Crystal  Space group  Method  Result
(11̄0)-oriented Cs₂Rb₂Te₃S₃ surface  P1, no. 1  r2SCAN+rVV10  surface energy 0.3 J/m2
(010)-oriented KNbO₂F₂ surface  Ama2, no. 40  DFT-r2SCAN  ionization energy 5.0 eV